At the GGA-PBE level, ordered Sc0.8Ga0.2N (I4/mmm, tetragonal) (on the lattice of Sc4InN5) shows a theoretical minimum direct energy gap of 0.293 eV.

According to PBEsol+D3, AuGaCl4 (C2/m, monoclinic) has a theoretical minimum direct energy gap of 2.171 eV.

At the GGA-PBE level, ordered Hf0.5Ti0.5O2 (I-4m2, tetragonal) (-2% biaxial strain in the (100) plane) shows a theoretical minimum direct energy gap of 2.511 eV.

According to HSE06@PBE, SnZnO2 (P4mm, tetragonal) (at 2 GPa) has a theoretical minimum direct energy gap of 2.164 eV.